{"formula": "Mg2Y6N", "sg": "#225", "case": "-2.4% biaxial strain in the (001) plane", "xc": "HSE06", "electronic density of states near the Fermi level (within about 0.2 eV) [states/eV per atom]": 0.559, "strain energy [meV atom⁻¹]": 10.31, "average in-plane normal stress (+ tensile, − compressive) [GPa]": -2.669}
{"formula": "Sc3Cu4", "sg": "#139", "xc": "r2SCAN+rVV10", "electronic density of states near the Fermi level (within about 0.2 eV) [states/eV per atom]": 0.516, "spin polarisation near the Fermi level [%]": 30.25, "maximum local spin moment [μB]": 0.335}
{"formula": "Hf2TaS5Te", "sg": "#156", "case": "+0.8% biaxial strain in the (0001) plane", "xc": "rMS-RPBEl", "electronic density of states near the Fermi level (within about 0.2 eV) [states/eV per atom]": 0.359}
{"formula": "yttrium monotelluride", "sg": "#194", "xc": "SCAN", "remark": "doubtful", "electronic density of states near the Fermi level (within about 0.2 eV) [states/eV per atom]": 0.425}